{"formula": "AlB2-type ZrB2", "sg": "P6/mmm", "case": "at 10 GPa", "xc": "RPBE", "density of states within about 0.2 eV of the Fermi level [states/eV per atom]": 0.097, "Drude plasma energy (mean over directions) [eV]": 4.507, "Drude plasma energy (in the basal plane) [eV]": 4.566, "resistivity times mean free path, ρλ (mean over directions) [10⁻¹⁶ Ω m²]": 22.34, "resistivity times mean free path, ρλ (in the basal plane) [10⁻¹⁶ Ω m²]": 21.84, "resistivity times mean free path, ρλ (along c) [10⁻¹⁶ Ω m²]": 23.40}